DFT results

Formula	Symmetry	Method	Remark	Formation energy from the elements [eV/atom]	experimental value
RbK2Cu3As2	R-3m	OFR2	-	-0.3	-
BaNiZnCl6	P312	LDA	-	-1.6	-
Li5HBr3F	Cm	SevenNet-l3i5 (machine-learned potential)	-	-1.5	-
La2PtPdP2	P-6m2	MS2	-	-1.3	-
BaCu2	Fd-3m	HSE06	doubtful: it includes the strain energy of another functional's geometry	0.2	-
BaLuPd2P2	P-3m1	PBEsol	-	-1.1	-
K3TaS4	I-43m	LDA	-	-1.3	-
CdAs2PbO6	R3	HSE06	-	-1.0	-
MgAg2SnS4	P-42m	r²SCAN+D3(BJ)-ATM	-	-0.7	-
BaIr2Ni	R-3m	r2SCAN	-	-0.2	-
Hg2PI2	P-1	r²SCAN+D3(BJ)	-	-0.3	-
La2W4Pb3SiC2	I4mm	rev-vdW-DF2	-	0.2	-
LiGa2Ge	P4/mmm	PET-OMat-S (machine-learned potential)	-	-0.1	-
PbTiF6	Fm-3m	r²SCAN+rVV10+SOC	-	-3.2	-
BaSiF6	Fm-3m	PET-MAD-S 1.6 (machine-learned potential)	-	-3.8	BaSiF6 (R-3m): formation enthalpy -2894 kJ/mol (298 K)
KTaN2	I-42d	LDA	doubtful: it includes the strain energy of another functional's geometry	-1.1	-
Pd2Ag2Al	I4/mmm	HSE06	-	-0.6	-
NiAuAl2	R3m	PET-OMat-S (machine-learned potential)	-	-0.2	-
Sr3La3AlGa2Si3	C2	AM05	doubtful: it includes the strain energy of another functional's geometry	-0.5	-
Ca2VI6	P-31m	vdW-DF2	-	-1.6	-
SiGeS2Se2	P21	rVV10	-	-0.4	-
CaHgI2	R-3m	PBEsol	-	-1.3	-
InAlPSb	Pmm2	HSE06	-	-0.3	-
TiRuNiAl	F-43m	RPA@PBEsol	doubtful: it includes the strain energy of another functional's geometry	-0.7	-
TiIrPtNi	Pmmm	rMS-RPBEl	-	-0.7	-
NaPd2H	Fd-3m	MACE-MPA-0 (machine-learned potential)	-	-0.2	-
KAgCl2	P-4m2	PBEsol	-	-1.2	-
InGa2Al2N5	R3m	r²SCAN+D4+SOC	doubtful: it includes the strain energy of another functional's geometry	-0.9	-
La2YF3At6	Cm	BEEF-vdW	-	-2.4	-
MoSi2-type Ti2Zn	I4/mmm	MS0	-	-0.2	-
Ga2Al2As3Sb	R3m	SCAN	doubtful: it includes the strain energy of another functional's geometry	-0.4	-
Cs2KRhF6	Fm-3m	r²SCAN-L	-	-2.6	-